At the HSE06 ΔSCF on r2SCAN geometries level, a Na–Y defect pair (Na(Ca)–Y(Ca)) in cubic calcium fluoride (charge 0, atom: Y with 8 F at 2.22 to 2.30 Å, part of the defect) (remark: such values missed their lab check, which had only other elements) shows an Y 3d core-level binding energy shift relative to substitutional Y on the Ca site in charge state +1 of -0.58 eV.